Computed values

ZrSiO4 (space group I41/amd), Na on Si's site by DD-RSH-CAM (remark: this charge state isn't settled) -> distance from the Na atom to its nearest neighbour, O (charge -3) 1.97 Å, displacement of the Na atom from the lattice site (charge -3) 0.01 Å
YAG (Y₃Al₅O₁₂) (space group Ia3̄d, No. 230), Na incorporated on the Al sublattice, on the 16a site with 6 O neighbours at a mean 1.92 Å by DD-RSH-CAM -> distance from the Na atom to its nearest neighbour, O (charge 0) 2.09 Å, displacement of the Na atom from the lattice site (charge 0) 0.28 Å, distance from the Na atom to its nearest neighbour, O (charge -1) 2.16 Å, displacement of the Na atom from the lattice site (charge -1) 0.08 Å